Calculated properties

When α-NaAlO2 [R-3m] is calculated with GGA-PBEsol, the median optical transition energy is 11.73 eV.
We ran HSE06+BSE on KYS2 [P-3m1] and found that its median optical transition energy is 6.006 eV.
When RbNa2OCl [P4/mbm] is calculated with HSE06+BSE, the median optical transition energy is 5.603 eV.
We ran GGA-PBEsol on Cs2OsZnC6N6 [Fm-3m] and found that its median optical transition energy is 8.128 eV and its directionally averaged hole effective mass (harmonic mean) is 1.615 m_0.
We ran GGA-PBEsol on BiNbO4 [C2] (on the lattice of BiVO4) and found that its median optical transition energy is 6.641 eV.
We ran TASK on ordered K0.5Na0.5RbSe [P4mm] and found that its median optical transition energy is 8.094 eV.